Calculations on a Zn–C defect pair (ZnAl–CO) in corundum (alumina) (charge +1, atom: Zn with 5 O at 1.86 to 2.32 Å and 1 C at 2.01 Å, part of the defect) with HSE06 ΔSCF on r2SCAN geometries (remark: such values missed their lab check, which had only other elements) yield a Zn 2p BE shift referenced to the zinc-on-aluminum defect with charge -1 of 1.23 eV. With LAK ΔSCF on r2SCAN geometries, we obtain for a Zn atom (with a share of the trapped electrons; neighbours O at 1.93, 2.05 and 2.25 Å; nearest metal Zn at 2.44 Å; 1.53 Å from the defect) at an O vacancy (charge 0; the missing O was bonded to 1 In and 3 Zn; nearest metals Zn at 1.5 Å, Zn at 2.0 Å, Zn at 2.4 Å, In at 2.5 Å and Zn at 3.1 Å) in amorphous InZnO_x (In/Zn = 1/5) (remark: not checked against measurements; a learned potential made the glass) a XPS chemical shift ΔE<sub>b</sub> of the Zn 2p level relative to its mean in the defect-free film of -0.07 eV. Calculations on a Zn atom (with a share of the trapped electrons; neighbours O at 1.94, 1.95 and 2.03 Å; nearest metal In at 2.50 Å; 3.86 Å from the defect) at an O vacancy holding one H (charge -1; as H on metal; the missing O was bonded to 3 In and 1 Zn; nearest metals Zn at 1.7 Å, In at 1.9 Å, In at 2.7 Å, Zn at 3.1 Å and In at 3.2 Å) in amorphous InGaZnO_x (In/Ga/Zn molar ratio 5/1/6) with r2SCAN ΔSCF (remark: not checked against measurements; a learned potential made the glass; metals trap two of the electrons, and in HSE06 such forms are almost never as stable as charge +1; without the cell's charged background, about 0.2 eV higher per unit of positive charge) yield a XPS chemical shift ΔE<sub>b</sub> of the Zn 2p level relative to its mean in the defect-free film of 0.13 eV. With HSE06 ΔSCF, we obtain for a Zn atom (bonded to 3 O at 1.99 to 2.12 Å and 1 Zn at 2.48 Å; 2.0 Å from the defect's centre; 7.3 Å into the amorphous In3GaZn2O8 from the other interface) at an O vacancy (charge 0; 6.8 Å into the amorphous In3GaZn2O8 from the interface) in a stack of amorphous Al<sub>2</sub>O<sub>3</sub>/amorphous In<sub>3</sub>GaZn<sub>2</sub>O<sub>8</sub> heterostructure (remark: atoms' shifts narrowly missed their lab check; one small model of the interface; includes a wider rearrangement of the stack; atoms move off their sites) a Zn 2p BE shift (reference: mean peak position inside the amorphous In<sub>3</sub>GaZn<sub>2</sub>O<sub>8</sub>, defect absent) of -0.35 eV. With r2SCAN ΔSCF, we obtain for a Zn atom (with a share of the trapped electrons; neighbours O at 2.05, 2.08 and 2.13 Å; nearest metal Ga at 2.60 Å; 1.84 Å from the defect) at an O vacancy (charge 0; the missing O was bonded to 2 Ga and 1 Zn; nearest metals Ga at 1.3 Å, Zn at 1.8 Å, Ga at 2.4 Å, Ga at 2.9 Å and Zn at 3.5 Å) in amorphous GaZnO_x (Ga/Zn = 5/1) (remark: not checked against measurements; a learned potential made the glass) a XPS chemical shift ΔE<sub>b</sub> of the Zn 2p level relative to its mean in the defect-free film of -0.17 eV. With HSE06 ΔSCF on r2SCAN geometries, we obtain for a Zn atom (with a share of the trapped electrons; neighbours O at 1.92, 1.99 and 2.13 Å; nearest metal Zn at 2.39 Å; 1.83 Å from the defect) at an O vacancy with one H 3.9 Å away (charge -1; as H on metal; the missing O was bonded to 1 In and 3 Zn; the metals nearest to the vacant site are Zn at 1.5 Å, Zn at 1.7 Å, Zn at 1.8 Å, Zn at 2.6 Å and Zn at 2.9 Å) in amorphous InZnO_x (In/Zn = 1/3) (remark: not checked against measurements; a learned potential made the glass; metals trap two of the electrons, and in HSE06 such forms are almost never as stable as charge +1; without the cell's charged background, about 0.2 eV higher per unit of positive charge) a XPS chemical shift ΔE<sub>b</sub> of the Zn 2p level relative to its mean in the defect-free film of 0.25 eV. Calculations on a Zn atom (bonded to 3 O at 1.90 to 1.92 Å; 2.7 Å from the defect's centre; 1.7 Å into the amorphous InGaZnO4 from the interface) at an O vacancy with added S (charge +6; 2.3 Å into the amorphous InGaZnO4 from the interface) in a stack of amorphous Al<sub>2</sub>O<sub>3</sub>/amorphous InGaZnO<sub>4</sub> heterostructure with r2SCAN ΔSCF on HSE06 geometries (remark: atoms' shifts narrowly missed their lab check; one small model of the interface; includes a wider rearrangement of the stack; an unsure alignment; atoms move off their sites; the passivant doesn't stay bonded at the defect) yield a Zn 2p BE shift (reference: mean peak position inside the amorphous InGaZnO<sub>4</sub>, defect absent) of 1.60 eV. Calculations on a Zn atom (with a share of the trapped electrons; neighbours O at 1.95, 1.96 and 2.07 Å; nearest metal Zn at 2.45 Å; 1.98 Å from the defect) at an O vacancy holding one H (charge -1; as H on metal; the missing O was bonded to 1 Ga and 3 Zn; nearest metals Zn at 1.7 Å, Ga at 1.9 Å, Zn at 1.9 Å, Zn at 2.0 Å and Zn at 3.5 Å) in amorphous GaZnO_x (Ga/Zn = 1/2) with LAK ΔSCF on r2SCAN geometries (remark: not checked against measurements; a learned potential made the glass; it may ionize in a larger cell; metals trap two of the electrons, and in HSE06 such forms are almost never as stable as charge +1; without the cell's charged background, about 0.2 eV higher per unit of positive charge) yield a XPS chemical shift ΔE<sub>b</sub> of the Zn 2p level relative to its mean in the defect-free film of -0.49 eV. With HSE06 ΔSCF, we obtain for a Zn atom (bonded to 4 O at 1.90 to 2.12 Å; 4.0 Å from the defect's centre; 2.1 Å into the amorphous In3GaZn2O8 from the interface) at an O vacancy with added 2 H (charge +4; 0.7 Å into the amorphous HfO2 from the interface) in a stack of amorphous HfO<sub>2</sub>/amorphous In<sub>3</sub>GaZn<sub>2</sub>O<sub>8</sub> heterostructure (remark: atoms' shifts narrowly missed their lab check; one small model of the interface; includes a wider rearrangement of the stack; the passivant doesn't stay bonded at the defect) a Zn 2p core-level shift (CLS) referenced to the same atom in the defect-free cell of 0.86 eV. Calculations on a Zn atom (with a share of the trapped electrons; neighbours O at 1.89 and 1.93 Å; nearest metal Ga at 2.45 Å; 1.57 Å from the defect) at an O vacancy (charge 0; the missing O was bonded to 1 Ga and 2 Zn; nearest metals Zn at 1.6 Å, Zn at 1.6 Å, Ga at 1.6 Å, Zn at 3.2 Å and Zn at 3.4 Å) in amorphous GaZnO_x (Ga/Zn = 1/5) with HSE06 ΔSCF on r2SCAN geometries (remark: not checked against measurements; a learned potential made the glass) yield a XPS chemical shift ΔE<sub>b</sub> of the Zn 2p level relative to its mean in the defect-free film of 0.36 eV. Calculations on a Zn atom (neighbours O at 1.92, 1.92 and 2.03 Å; H at 1.70 Å; nearest metal Ga at 2.96 Å; 1.7 Å from the defect) at an O vacancy holding one H (charge -1; as H on metal; the missing O was bonded to 2 In and 2 Zn; nearest metals Zn at 1.8 Å, Zn at 1.9 Å, In at 2.4 Å, In at 3.1 Å and Zn at 3.5 Å) in amorphous InGaZnO_x (In/Ga/Zn molar ratio 2/1/3) with LAK ΔSCF on r2SCAN geometries (remark: not checked against measurements; a learned potential made the glass; the structure isn't a minimum in HSE06; it may ionize in a larger cell; metals trap two of the electrons, and in HSE06 such forms are almost never as stable as charge +1; without the cell's charged background, about 0.2 eV higher per unit of positive charge) yield a XPS chemical shift ΔE<sub>b</sub> of the Zn 2p level relative to its mean in the defect-free film of 0.26 eV. Calculations on a Zn atom (neighbours O at 1.90, 1.93 and 2.08 Å; H at 1.68 Å; nearest metal Ga at 3.05 Å; 1.68 Å from the defect) at an O vacancy with one H 4.0 Å away (charge -1; as H on metal; the missing O was bonded to 2 Ga and 2 Zn; the metals nearest to the vacant site are Ga at 1.3 Å, Zn at 1.8 Å, Zn at 2.0 Å, Zn at 3.1 Å and Ga at 3.6 Å) in amorphous InGaZnO_x (In/Ga/Zn molar ratio 1/3/6) with LAK ΔSCF on r2SCAN geometries (remark: not checked against measurements; a learned potential made the glass; metals trap two of the electrons, and in HSE06 such forms are almost never as stable as charge +1; includes a lasting rearrangement of the glass; without the cell's charged background, about 0.2 eV higher per unit of positive charge) yield a XPS chemical shift ΔE<sub>b</sub> of the Zn 2p level relative to its mean in the defect-free film of -0.38 eV. With HSE06 ΔSCF on r2SCAN geometries, we obtain for a Zn atom (with a share of the trapped electrons; neighbours O at 1.90 and 2.01 Å; nearest metal Zn at 2.38 Å; 1.88 Å from the defect) at an O vacancy (charge 0; the missing O was bonded to 4 Zn; nearest metals Zn at 1.8 Å, Zn at 1.8 Å, Zn at 1.9 Å, Zn at 3.0 Å and Ga at 3.3 Å) in amorphous GaZnO_x (Ga/Zn = 1/1) (remark: not checked against measurements; a learned potential made the glass) a XPS chemical shift ΔE<sub>b</sub> of the Zn 2p level relative to its mean in the defect-free film of 0.13 eV. With HSE06 ΔSCF on r2SCAN geometries, we obtain for a Zn atom (neighbours O at 1.96, 1.98 and 2.00 Å; H at 1.64 Å; nearest metal Zn at 3.05 Å; 1.64 Å from the defect) at interstitial H (charge -1; as H on metal; nearest metals Zn at 1.6 Å, Zn at 1.8 Å, Zn at 3.0 Å, Zn at 3.6 Å and Ga at 3.7 Å) in amorphous InGaZnO_x (In/Ga/Zn molar ratio 3/1/2) (remark: not checked against measurements; a learned potential made the glass; usually not the lowest form at this charge; includes a lasting rearrangement of the glass; without the cell's charged background, about 0.2 eV higher per unit of positive charge) a XPS chemical shift ΔE<sub>b</sub> of the Zn 2p level relative to its mean in the defect-free film of 0.07 eV. With HSE06 ΔSCF on r2SCAN geometries, we obtain for a Zn atom (neighbours O at 1.85, 1.96 and 2.04 Å; H at 1.65 Å; nearest metal Zn at 2.68 Å; 1.65 Å from the defect) at an O vacancy holding one H (charge +1; as H on metal; the missing O was bonded to 1 In, 1 Ga and 2 Zn; nearest metals Zn at 1.9 Å, Zn at 2.0 Å, Ga at 2.1 Å, In at 2.4 Å and In at 3.3 Å) in amorphous InGaZnO_x (In/Ga/Zn molar ratio 2/3/1) (remark: not checked against measurements; a learned potential made the glass; without the cell's charged background, about 0.2 eV higher per unit of positive charge) a XPS chemical shift ΔE<sub>b</sub> of the Zn 2p level relative to its mean in the defect-free film of 0.21 eV. Calculations on a Zn atom (bonded to 4 O at 1.92 to 2.08 Å; 4.5 Å from the defect's centre; 1.4 Å into the amorphous SiO2 from the interface) at an O vacancy with added N (charge +5; 2.1 Å into the amorphous InGaZnO4 from the interface) in a stack of amorphous SiO<sub>2</sub>/amorphous InGaZnO<sub>4</sub> heterostructure with r2SCAN ΔSCF on HSE06 geometries (remark: atoms' shifts narrowly missed their lab check; one small model of the interface; includes a wider rearrangement of the stack; an unsure alignment; atoms move off their sites; the passivant doesn't stay bonded at the defect) yield a Zn 2p core-level shift (CLS) referenced to the same atom in the defect-free cell of 1.83 eV. With r2SCAN ΔSCF, we obtain for a Zn atom (with a share of the trapped electrons; neighbours O at 2.03, 2.04 and 2.07 Å; nearest metal In at 2.64 Å; 5.49 Å from the defect) at interstitial H (charge -1; as a hydroxyl; nearest metals Ga at 2.6 Å, Ga at 2.7 Å, In at 2.9 Å, Ga at 3.0 Å and Ga at 3.4 Å) in am-InGaZnO<sub>4</sub> (remark: not checked against measurements; a learned potential made the glass; metals trap two of the electrons, and in HSE06 such forms are almost never as stable as charge +1; includes a lasting rearrangement of the glass; without the cell's charged background, about 0.2 eV higher per unit of positive charge) a XPS chemical shift ΔE<sub>b</sub> of the Zn 2p level relative to its mean in the defect-free film of 0.35 eV. With LAK ΔSCF on r2SCAN geometries, we obtain for a Zn atom (neighbours O at 1.88, 1.91, 2.03 and 2.13 Å; nearest metal Ga at 3.01 Å) in amorphous InGaZnO_x (In/Ga/Zn molar ratio 3/1/1) (quenched structure 8, no defects) (remark: not checked against measurements; a learned potential made the glass) a XPS chemical shift ΔE<sub>b</sub> of the Zn 2p level relative to its mean in the defect-free film of 0.19 eV.